Calculated properties

[optB88-vdW//rev-vdW-DF2] MoCpN adsorbed on Mo(110) (remark: the same calculation in rev-vdW-DF2 missed its lab check): formation energy (against Mo(s), CH4(g), NH3(g) and H2(g)) = 3.32 eV
[hybrid DFT (HSE06)] silicon vacancy close to the Si(001)/Si4O5N2 interface, 0.6 Å into the Si from interface 2, at a site bonded to 2 O + 2 Si, Fermi level at the VBM of Si, against Si (remark: one site in one model; includes a wider rearrangement of the stack; not checked against measurements): formation energy (charge +2) = 3.62 eV, formation energy (charge 0) = 3.03 eV
[LAK on r2SCAN geometries] amorphous mixed oxide of indium, gallium and zinc in the atomic proportions 1:1:2, O atom (bonded to 1 Ga and 2 Zn; to 1 In, 1 Ga and 2 Zn without the defect; 2.49 Å from the defect) at an O vacancy (charge 0; the missing O was bonded to 1 In, 1 Ga and 2 Zn; nearest metals In at 1.5 Å, Zn at 2.2 Å, Zn at 2.3 Å, Ga at 2.7 Å and Zn at 3.5 Å) (remark: such values missed their lab check; a learned potential made the glass): quadrupole coupling C_Q of ¹⁷O = 4.56 MHz
[PBE0-D3(BJ)] gas-phase reaction Mo(Me-amd)3 + NH3 → Mo(NH2)(Me-amd)2 + HMe-amd, Me-amd: N,N'-dimethylacetamidinato (remark: not checked against measurements; a ground state's spin is unsure): reaction enthalpy at 298 K = 95.9 kJ/mol, reaction entropy at 298 K and 1 bar = 37 J/(mol K)
[DFT (PBEsol)] rutile TiO2, (110) film at -3% biaxial strain, space group Imma, the ideal rutile cell's axes a ≤ b, single domain at 0 K and fixed strain (remark: the same calculation in r2SCAN+rVV10 missed its lab check; functionals give different space groups; undoped rutile TiO2 comes out much too soft): permittivity between fields of ±1 MV/cm (normal to the film) = 66.3, polarization induced by 1 MV/cm (normal to the film) = 5.79 μC/cm², energy density stored at 1 MV/cm (normal to the film) = 2.92 J/cm³
[DFT-LDA] zinc blende Al0.83Sc0.17N with compensating vacancies on 2.08% of the cation sites and compensating vacancies on 2.08% of the N sites, stress-free, one quasi-random Al39Sc8N47 cell (remark: not checked against measurements): energy relative to the wurtzite phase = 87.0 meV per formula unit
[DFT (r2SCAN)] monoclinic ZrO2 [P21/c], interstitial H, charge +1 (remark: such values missed their lab check): initial-state O 1s binding-energy shift from the perfect crystal (one atom 1.0 Å from the defect's centre) = 1.63 eV, initial-state O 1s binding-energy shift from the perfect crystal (one atom 1.9 Å from the defect's centre) = 0.27 eV, initial-state O 1s binding-energy shift from the perfect crystal (one atom 2.3 Å from the defect's centre) = 0.21 eV, initial-state O 1s binding-energy shift from the perfect crystal (one atom 2.5 Å from the defect's centre) = 0.17 eV, initial-state O 1s binding-energy shift from the perfect crystal (one atom 2.7 Å from the defect's centre) = 0.14 eV, initial-state O 1s binding-energy shift from the perfect crystal (mean over 2 atoms 2.8 Å from the defect's centre) = 0.19 eV
[DFT (PBEsol)] β-Ga2O3 (-203) twin boundary (remark: from thin grains and few k-points, so it can be tenths of an eV off; the two grains' band edges are offset, which narrows the gap; may depend on the cell's size): highest occupied level relative to the bulk valence band maximum = 0.38 eV, lowest empty level relative to the bulk conduction band minimum = -0.22 eV
[a collision-limit estimate on r2SCAN-D4//PBE0-D3(BJ)] the gas-phase reaction SeH(NHMe) → SeH + NHMe (remark: not checked against measurements): log10 of an upper bound on the high-pressure rate constant in s⁻¹ (200 °C) = -4.4, log10 of an upper bound on the high-pressure rate constant in s⁻¹ (300 °C) = -0.5, log10 of an upper bound on the high-pressure rate constant in s⁻¹ (400 °C) = 2.2
[RPBE//rev-vdW-DF2] the reaction Ti(CH3CH(CH3)O)2* + H* → Ti(CH3CH(CH3)O)* + CH3CH(CH3)OH* on Al-terminated γ-TiAl(110) (remark: this method puts whole depositions too far uphill; may include the slab's own magnetism): reaction energy (each species adsorbed separately) = 1.67 eV
[r2SCAN+rVV10] MeCHO adsorbed on bare monoclinic WO3(001), intact molecule, surface coverage 0.92 nm^-2: deformation energy of the surface = 0.23 eV, deformation energy of the adsorbate = 0.05 eV, interaction energy of the deformed adsorbate and surface = -1.59 eV, nonlocal dispersion term of the adsorption energy = -0.27 eV
[HSE06 (relaxed in HSE06)] chlorine-on-oxygen substitutional defect in amorphous indium-gallium-zinc oxide (In:Ga:Zn molar ratio of 5:1:6), EF = EC, relative to ½Cl2 and ½O2, O site with Zn neighbors at 1.91, 1.93, 1.94 and 1.98 Å in the pristine host (remark: a learned potential made the glass; not checked against measurements; one site in one model): formation energy (charge +1) = 1.81 eV, formation energy (charge -1) = 2.85 eV